Calculated properties

| Crystal | Space group | Case | Functional | Result |
|---|---|---|---|---|
| InGaO3 | Cmc21 | - | r2SCAN+D3(BJ) | first-shell Ga bond distance (max.) 1.967 angstrom |
| InGa3N4 | #25 | - | DFT-r2SCAN | first-shell Ga bond distance (max.) 1.984 angstrom |
| GaAl4N5 | #44 | - | DFT-r2SCAN | first-shell Ga bond distance (max.) 1.956 angstrom |
| Ga5AlP4Sb2 | #25 | biaxial ε_∥ = +1.5%, (001) plane | DFT-HSE06 | first-shell Ga bond distance (max.) 2.622 angstrom; out-of-plane strain normal to (001) -1.313 % |
| GaAlN2 | Pmmn | - | DFT-r2SCAN | first-shell Ga bond distance (max.) 2.118 angstrom |
| AlInGaBAs4 | #6 | at 6 gigapascals | DFT-HSE06 | first-shell Ga bond distance (max.) 2.467 angstrom; change in cell volume -6.482 % |
| InGa2AlAs4 | #38 | uniaxial [100] strain of -3% | DFT-HSE06 | first-shell Ga bond distance (max.) 2.508 angstrom; mean transverse normal strain 0.700 % |
| BiGaO3 | #54 | uniaxial [001] strain of -1.2% | DFT-r2SCAN | first-shell Ga bond distance (max.) 1.867 angstrom; mean transverse normal strain 0.302 % |